Q: What does r2SCAN meta-GGA give for Mg2VMoO6 (P21/c)?
A: The maximum magnetic moment on an individual atom is 1.35 Bohr magnetons, the spontaneous magnetization is 0.00 T and the energy gain of the FM state over the most stable alternative spin configuration is -22 meV per magnetic atom.

Task: estimate the r2SCAN meta-GGA result for VTaFe2O6 (R3).
Answer: magnetic moment per atom 0.20 μ_B/atom

Q: What does r²SCAN+D4 give for Ge2O3Cl2 (R-3)?
A: The energy relative to competing phases is 146 meV/atom.

Task: estimate the r2SCAN meta-GGA result for HgPd (P-43m) (spin-paired calculation).
Answer: ρ 13.31 g/cm^3, E_coh per atom 2.37 eV atom⁻¹ and density of states at the Fermi energy 0.344 per eV per atom
Measurements on HgPd (potarite, P4/mmm) find a density of 14.88 g/cm³.

Q: What does r²SCAN+rVV10 give for NbCu2NaS4 (Ama2)?
A: The ρ is 3.44 g/cm^3, the energy relative to competing phases is 35 meV/atom and the E_coh per atom is 4.42 eV atom⁻¹.

Q: What does r2SCAN meta-GGA give for Na2MgF4 (P21/c)?
A: The enthalpy of formation is -3.33 eV atom⁻¹.

Task: estimate the DFT (PBE) result for RuZr3 (Pm-3n).
Answer: cell volume per atom 19.9 Å3/atom

Task: estimate the r2SCAN meta-GGA result for ZnIr2B2 (I4/mmm).
Answer: enthalpy of formation -0.35 eV atom⁻¹

Q: What does optB86b-vdW give for RbSbSe3 (C2/m)?
A: The cell volume per atom is 36.6 Å3/atom.

Q: What does r²SCAN+rVV10 give for CuCsF3 (I4/mcm)?
A: The magnetic moment per atom is 0.00 μ_B/atom.

Task: estimate the r²SCAN+rVV10 result for CuLu2Se3Cl (R3m).
Answer: cell volume per atom 23.9 Å3/atom

Q: What does r²SCANh give for cadmium sulphate (CdSO4) (Cmcm)?
A: The theoretical minimum vertical gap between the valence and conduction bands is 5.19 eV, the ρ is 4.41 g/cm^3 and the energy relative to competing phases is -95 meV/atom.
In the lab, CdSO4 (Pmn21) shows a density of 4.691 g/cm³ (given as specific gravity).

Q: What does HSE06 hybrid DFT give for AlMgSiN3 (P2_1)?
A: The enthalpy of formation is -1.34 eV atom⁻¹.

Q: What does r²SCAN+U give for Mn2FeO6 (P2)?
A: The enthalpy of formation is -1.60 eV atom⁻¹.

Task: estimate the r²SCAN+rVV10 result for Hf7O8N4 (P1).
Answer: magnetic moment per atom 0.00 μ_B/atom

Q: What does r2SCAN meta-GGA give for AlCuTi2B5 (Cmcm) (spin-paired calculation)?
A: The ρ is 4.86 g/cm^3, the E_coh per atom is 6.07 eV atom⁻¹ and the density of states at the Fermi energy is 0.128 per eV per atom.

Q: What does r²SCAN+U give for Ba4FeO5 (Cmcm)?
A: The ρ is 5.77 g/cm^3.

Task: estimate the r²SCAN with spin-orbit coupling result for Ba5Po3F4 (P4/mmm).
Answer: VB-edge spin splitting Δ_v from r2SCAN 0.000 meV, Rashba parameter at the VBM (r2SCAN) 0.00 eV Å, conduction-band-edge spin splitting calculated with r²SCAN 0.000 meV, r2SCAN Rashba coefficient α_R at the CBM 0.00 eV Å and valley splitting energy at the top of the valence band with the r2SCAN meta-GGA 0.000 meV

Task: estimate the DFT (PBE) result for NpBaO3 (Pnma).
Answer: magnetic moment per atom 0.60 μ_B/atom

Task: estimate the r2SCAN meta-GGA result for Cd4AgPd3 (P4/mmm) (spin-paired calculation).
Answer: shear modulus of elasticity 32 GPa and E 87 GPa

Q: What does r2SCAN meta-GGA give for OsBaKO4 (I4mm)?
A: The enthalpy of formation is -1.93 eV atom⁻¹.

Task: estimate the r2SCAN meta-GGA result for MgHfPt2 (Fm-3m).
Answer: incompressibility 171 GPa

Q: What does HSE06 hybrid DFT give for Hg2BiTlS4 (P2/c)?
A: The theoretical minimum vertical gap between the valence and conduction bands is 1.91 eV.

Task: estimate the r²SCAN0 result for GaNaF4 (I4_1/a).
Answer: cell volume per atom 12.0 Å3/atom